{"compound": "4H-SiC", "space_group": "P63mc", "system": "Pd on Si's site, in its lowest form at each charge", "method": "r²SCAN", "remark": "not checked against measurements", "P_min (q = 0), lowest principal value of the elastic dipole tensor Pij (P > 0 for expansion) [eV]": 4.0, "intermediate principal elastic dipole component, charge 0 (sign convention: positive = expansive) [eV]": 11.5, "largest principal value of the elastic dipole tensor in charge state 0 (positive for lattice expansion) [eV]": 12.0}
{"compound": "tetragonal HfSiO4", "space_group": "I41/amd, #141", "system": "F–H defect pair (F_O–H_i), ground-state configuration in each charge state", "method": "r²SCAN", "remark": "the pair may not be bound; not checked against measurements", "lowest of the three principal elastic dipole components, charge +2, Fermi level pinned to the VBM (positive = lattice dilation) [eV]": 2.9, "intermediate principal value of the elastic dipole tensor (positive = expansive) for charge state +2, Fermi level at the VBM [eV]": 5.1, "elastic dipole tensor, max. principal value (q = +2, EF at VBM, > 0 for expansion) [eV]": 7.5}